Task: estimate the harmonic transition-state theory on RPBE//rev-vdW-DF2 result for BHOC(CH$_3$)(CHC(CH$_3$)(O))* → acac* + BH* on Mo(110) (acac: acetylacetonate).
Answer: log10 of the forward rate coefficient in s⁻¹ at 200 °C 2.0, log10 of the forward rate coefficient in s⁻¹ at 300 °C 3.9, log10 of the forward rate coefficient in s⁻¹ at 400 °C 5.3 and log10 k$_b$ (s⁻¹ per site, unit coverages) at 300 °C 2.4

Q: What does harmonic transition-state theory on r2SCAN+rVV10//rev-vdW-DF2 give for the H-transfer step from adsorbed CH$_3$C(C)CCH$_2$ to the Ru(0001) surface, CH$_3$C(C)CCH$_2$* → CH$_3$C(C)CCH* + H* (remark: the same calculation in rev-vdW-DF2 missed its lab check on barriers)?
A: The log10 of the forward rate coefficient in s⁻¹ at 200 °C is 10.7, the log10 of the forward rate coefficient in s⁻¹ at 300 °C is 11.2, the log10 of the forward rate coefficient in s⁻¹ at 400 °C is 11.5 and the log10 k$_b$ (s⁻¹ per site, unit coverages) at 300 °C is 6.6.

Task: estimate the harmonic transition-state theory on r2SCAN+rVV10//rev-vdW-DF2 result for the H-transfer step from adsorbed CH$_3$CH$_2$CH$_2$C to the Ir(111) surface, CH$_3$CH$_2$CH$_2$C* → CH$_2$CH$_2$CH$_2$C* + H* (remark: the same calculation in rev-vdW-DF2 missed its lab check on barriers).
Answer: log10 of the forward rate coefficient in s⁻¹ at 200 °C 6.8, log10 of the forward rate coefficient in s⁻¹ at 300 °C 7.7, log10 of the forward rate coefficient in s⁻¹ at 400 °C 8.3 and log10 k$_b$ (s⁻¹ per site, unit coverages) at 300 °C 6.6

Task: estimate the harmonic transition-state theory on rev-vdW-DF2 result for the reaction Rh(acac)(cod)* → Rh(CH3C(O)CHC(CH2)O)(cod)* + H* on Rh(111) (acac: acetylacetonate, cod: 1,5-cyclooctadiene) (remark: this method missed its lab check on barriers).
Answer: log10 of the forward rate coefficient in s⁻¹ at 200 °C 9.5, log10 of the forward rate coefficient in s⁻¹ at 300 °C 10.1, log10 of the forward rate coefficient in s⁻¹ at 400 °C 10.5, log10 k$_b$ (s⁻¹ per site, unit coverages) at 300 °C 6.7 and log10 γ at 300 °C, γ = reaction probability per gas-surface collision 0.0